Computed values

AlN (aluminium nitride), substitutional chromium on the aluminum site, charge 0, spin 3/2, about Cs symmetry, nucleus: Al with 4 N at 1.88 to 1.90 Å, 3.13 Å from the atom with the most spin, mean of 2 alike by r²SCAN on HSE06 geometries → quadrupole coupling eQVzz/h of ²⁷Al 1.44 MHz, net spin on the atom (in its Voronoi cell) 0.012 electrons
alpha-aluminum(III) oxide (No. 167), iridium interstitial, charge +2, spin 1/2, about Ci symmetry, nucleus: Al with 6 O at 1.82 to 2.08 Å, 2.87 Å from the atom with the most spin, mean of 2 alike by r²SCAN on HSE06 geometries → quadrupole coupling eQVzz/h of ²⁷Al -2.30 MHz, net spin on the atom (in its Voronoi cell) -0.002 electrons